First-principles data

Within r2SCAN+rVV10, the reaction Cl* + SiH3Me → H* + SiH2MeCl (SiH3Me = methylsilane) on Si(100)-2×1:Cl, with a single Cl on every dimer atom (surface cell area 1.18 nm²) is found to have a Si-Cl distance at the transition state (a bond that the reaction forms) of 2.48 Å, a H-Si distance at the transition state (a bond that the reaction forms) of 1.60 Å, a Cl-Si distance at the transition state (a bond that the reaction breaks) of 2.41 Å, a Si-H distance at the transition state (a bond that the reaction breaks) of 1.74 Å, a lower bound on the transition state's imaginary frequency of 277 cm-1 and a zero-point correction to the transition-state energy (relative to the separated reactants) of 0.01 eV.